First-principles data

rhombohedral ZrPbBa$_{2}$O$_{6}$ in R$\bar{3}$, (01$\bar{1}$2) surface plane by r²SCAN → ionization potential (IP) 4.49 eV
tetragonal Ta$_{2}$AgLaO$_{7}$ in P4$_{1}$22, (100) surface plane by r²SCAN → ionization potential (IP) 4.58 eV
tetragonal Ce$_{2}$LiKO$_{5}$ in I4/mcm, (001) surface plane by r²SCAN → ionization potential (IP) 2.90 eV
orthorhombic V$_{4}$Mn$_{3}$Ni$_{3}$O$_{16}$ in C222$_{1}$, (110) surface plane by r2SCAN+U → ionization potential (IP) 5.75 eV
MnGe2O6 in P42/mnm, (110) surface by r²SCAN → ionization potential (IP) 7.77 eV
hexagonal ordered GaTe$_{0.75}$Se$_{0.25}$ in P6$_{3}$/mmc, (0001) surface plane by r2SCAN+rVV10 → ionization potential (IP) 5.24 eV
trigonal WCr$_{2}$O$_{6}$ in P$\bar{3}$1m, (10$\bar{1}$1) surface plane by r²SCAN → ionization potential (IP) 5.99 eV
hexagonal AlAgY$_{2}$O$_{5}$ in P$\bar{6}$m2, (11$\bar{2}$0) surface plane by r²SCAN → ionization potential (IP) 4.72 eV
tetragonal VCu$_{2}$AgTe$_{4}$ in P$\bar{4}$2m, (001) surface plane by r²SCAN → ionization potential (IP) 4.31 eV
monoclinic HfNiLa$_{2}$O$_{6}$ in P2$_{1}$/c, (11$\bar{2}$) surface plane by r2SCAN+U → ionization potential (IP) 5.64 eV
orthorhombic Bi$_{2}$SeS$_{2}$ in Pnma, (100) surface plane by r2SCAN+rVV10 → ionization potential (IP) 5.62 eV
tetragonal Mg$_{5}$O$_{4}$Te in P$\bar{4}$2$_{1}$m, (001) surface plane by r²SCAN → ionization potential (IP) 6.52 eV
rhombohedral W$_{2}$CdRb$_{4}$O$_{6}$F$_{6}$ in R$\bar{3}$m, (0001) surface plane by r2SCAN+rVV10 → ionization potential (IP) 5.99 eV
rhombohedral BiCsTe$_{2}$ in R$\bar{3}$m, (10$\bar{1}$4) surface plane by r2SCAN+rVV10 → ionization potential (IP) 4.46 eV
orthorhombic CuGeO$_{3}$ in Pmma, (001) surface plane by r2SCAN+U → ionization potential (IP) 7.59 eV
rhombohedral GaSiTe in R$\bar{3}$m, (0001) surface plane by r2SCAN+rVV10 → ionization potential (IP) 5.31 eV
rhombohedral Mg$_{2}$Ca$_{7}$Sb$_{2}$Te$_{6}$ in R$\bar{3}$m, (11$\bar{2}$0) surface plane by r2SCAN+rVV10 → ionization potential (IP) 3.77 eV
monoclinic Sr$_{2}$Si$_{3}$O$_{8}$ in P2$_{1}$/c, (001) surface plane by r²SCAN → ionization potential (IP) 5.73 eV
WO3 in P21/c, (001) surface by r²SCAN → ionization potential (IP) 8.12 eV
monoclinic PaCu$_{2}$KSe$_{4}$ in C2/m, (001) surface plane by r²SCAN → ionization potential (IP) 3.12 eV
wurtzite AlP, (10$\bar{1}$0) surface plane by r2SCAN+rVV10 → ionization potential (IP) 5.91 eV
tetragonal TiZnMgO$_{4}$ in P4$_{1}$22, (110) surface plane by r²SCAN → ionization potential (IP) 6.22 eV
trigonal ordered CdSe$_{0.8}$S$_{0.2}$ in P3m1, (11$\bar{2}$0) surface plane by r2SCAN+rVV10 → ionization potential (IP) 6.08 eV
orthorhombic Hf$_{2}$CdCaO$_{6}$ in Pmc2$_{1}$, (100) surface plane by r²SCAN → ionization potential (IP) 6.06 eV